r²SCAN+SOC gives a neutral Ge-on-Zn antisite defect in cubic Rh2ZnGe (Fm-3m) (simulation box of 32 atoms) a density of electronic states g(E) within roughly 0.4 eV on either side of the Fermi level of 0.543 states/eV per atom.
AM05 predicts that triclinic Ta5Cu (P-1) has a density of electronic states g(E) within roughly 0.4 eV on either side of the Fermi level of 0.865 states/eV per atom.
HISS predicts that a neutral vacancy on the Ni sublattice (next to 5 Si and 3 V) in rhombohedral VNi2Si3 (R3m) (simulation box of 24 atoms) has a density of electronic states g(E) within roughly 0.4 eV on either side of the Fermi level of 0.238 states/eV per atom.
r²SCAN gives Al substituting for Fe (site 1 of 3) in Ti4Fe3Pd (P4/mmm) (1 in 12) (remark: doubtful) a density of electronic states g(E) within roughly 0.4 eV on either side of the Fermi level of 0.697 states/eV per atom, a spin polarisation of the electronic states near the Fermi level of -1.61 %, a total magnetic moment per cell of 4.964 Bohr magnetons and a maximum atom-resolved spin moment of 2.131 Bohr magnetons.
r²SCAN+rVV10 predicts that a neutral O interstitial defect in hexagonal MnFe6Ge (P-6m2) (simulation box of 24 atoms) has a density of electronic states g(E) within roughly 0.4 eV on either side of the Fermi level of 0.646 states/eV per atom, a spin polarisation of the electronic states near the Fermi level of -44.56 %, a total magnetic moment per cell of 59.09 Bohr magnetons and a maximum atom-resolved spin moment of 3.569 Bohr magnetons.
r²SCAN predicts that Cd substituting for Au (site 3 of 3) in MgPd2Au5 (Pbam) (1 in 20) has a density of electronic states g(E) within roughly 0.4 eV on either side of the Fermi level of 0.246 states/eV per atom.
HSE06 gives a neutral Au interstitial in Au9CuIn2 (P4/mmm) (24-atom cell) a density of electronic states g(E) within roughly 0.4 eV on either side of the Fermi level of 0.254 states/eV per atom.
PBEsol gives substitutional Hf on the Y site (next to 4 Al and 4 Zn) in tetragonal Y4ZnAl3 (P4/mmm) (12.5% Hf doping) a density of electronic states g(E) within roughly 0.4 eV on either side of the Fermi level of 0.515 states/eV per atom.
LDA gives substitutional Ni on the Co site in rhombohedral PtCoO2 (R-3m) (25% Ni doping) (remark: doubtful) a density of electronic states g(E) within roughly 0.4 eV on either side of the Fermi level of 0.402 states/eV per atom.
optPBE-vdW predicts that a neutral vacancy on the Co sublattice (next to 4 Co, 4 Ru and 4 W) in tetragonal TiWRu3Co3 (P4mm) (simulation box of 32 atoms) has a density of electronic states g(E) within roughly 0.4 eV on either side of the Fermi level of 1.150 states/eV per atom.
vdW-DF-C09 predicts that orthorhombic LaTiO3 (Pnma) (remark: doubtful: the cells may be in different spin or electronic states, so their differences needn't come from the stated change) has a density of electronic states g(E) within roughly 0.4 eV on either side of the Fermi level of 0.474 states/eV per atom.
r²SCAN predicts that triclinic NbSn2S5Se (P1) has a density of electronic states g(E) within roughly 0.4 eV on either side of the Fermi level of 0.240 states/eV per atom.